DFT results

PdCo(110) slab (#47), film thickness 8.5 Å by optB88-vdW (remark: doubtful: it includes the strain energy of another functional's geometry) -> surface energy per unit area 1.79 J m⁻²
Al5ScN6 (#8), neutral nitrogen vacancy (site 2 of 6), supercell of 36 atoms by PBEsol -> total magnetization of the cell 0.998 μB, maximum local spin moment 0.179 μB
ordered In0.5AlGa0.5O3 (#146) by HSE06 -> calculated largest eigenvalue gap in the neighborhood of the Fermi level 4.901 eV, calculated HOMO-LUMO gap 4.901 eV
ordered In0.5Ga0.25Al0.25N (#82), neutral indium vacancy (site 1 of 2), supercell of 32 atoms by PBE -> total magnetization of the cell 1 μB, maximum local spin moment 0.270 μB
B4P2AsBi (#25) by PBEsol -> volume 13.9 Å³ per atom
SnCdO3 (#155), neutral tin vacancy, pure-element reservoirs, 30-atom supercell by r2SCAN -> formation enthalpy 11.12 eV
ordered PtS0.5Se1.5 (#6), neutral sulfur vacancy, supercell of 24 atoms by PBE+D3(BJ) -> average outward relaxation of the first-neighbor shell around the defect 0.006 Å, maximum host-atom displacement 0.091 Å
Cu3Au, thin film exposing the (111) face, about 11 Å thick, with silver in place of the outermost copper by PW91 -> work function 4.81 eV
Ag3Cu2In (P-6m2), Au substituting for Ag (next to 12 Ag), 1 in 12 by PBEsol -> ΔE_sub -0.20 eV
beta-InSe (#194), freestanding sheet, 2-layer by PBE+D3(BJ) -> nearest-neighbor distance averaged over all atoms 2.662 Å, out-of-plane distance between the outermost atoms 13.77 Å, avg. interlayer spacing 8.391 Å
PtHfSeSTe2, freestanding sheet by PET-OMAD-S (machine-learned potential) -> alloy formation energy referenced to the corresponding HfPtS2Te2 and HfPtSe2Te2 sheets -23.68 meV atom⁻¹
Zintl phase InNa(001) slab, film thickness 3.7 Å by PBE -> calculated bandgap energy 0.00 eV
Sn8CuAu(010) slab (#21), film thickness 5.9 Å by PBE -> nearest-neighbor distance averaged over all atoms 2.765 Å, height difference between the highest and lowest nuclei in the film 2.768 Å, shortest interatomic distance 2.750 Å
rhombohedral BN, freestanding sheet, 2-layer by HSE06@PBE (remark: doubtful) -> valence band maximum below the vacuum level 6.68 eV
HfSe2, neutral selenium vacancy in a sheet, +1% in-plane biaxial strain, 36-atom supercell by HSE06 -> calculated largest eigenvalue gap in the neighborhood of the Fermi level 1.379 eV, calculated HOMO-LUMO gap 0.131 eV, maximum local spin moment 0.000 μB
FeNi(11-20) slab (#187), film thickness 8.6 Å by PBEsol -> work function 4.42 eV
NiMgK2F6 (#123) by r2SCAN0 (remark: doubtful: it includes the strain energy of another functional's geometry) -> mixing energy relative to KNiF3 and KMgF3 in the Pm-3m structure -2.426 meV atom⁻¹
Cu, (111) film, about 8 Å thick, with Fe for the outermost Cu by PBEsol -> net spin moment 1.29 μB per atom
MoNbN2 (#164), tungsten incorporated on the molybdenum sublattice, substituted fraction x = 1/8 by LAK (remark: doubtful: it includes the strain energy of another functional's geometry) -> ΔE_sub 0.41 eV
Si2GeN4 (P21/m), (010) surface, 7.4 Å film by PBEsol -> valence band maximum below the vacuum level 5.87 eV
MnO2 (#102), iron incorporated on the manganese sublattice, substituted fraction x = 1/12 by PBE -> ΔE_sub 1.52 eV
In4O3Te3(010) slab (#8), film thickness 4.2 Å by PBEsol -> valence band maximum below the vacuum level 5.65 eV
NbAlO4 (#119) by r2SCAN (remark: doubtful) -> CBM effective mass 0.57 mₑ
chloromagnesite (MgCl2), freestanding sheet, 3-layer by PBE+D3(BJ) -> cleavage energy 0.21 J m⁻²